Simulation summary

zinc-blende GeSi in F-43m, Ca on Ge's site
functional: DD-RSH-CAM
closest calcium–silicon distance, charge state +1: 2.75 Å
displacement of Ca from the lattice site in charge state +1: 1.18 Å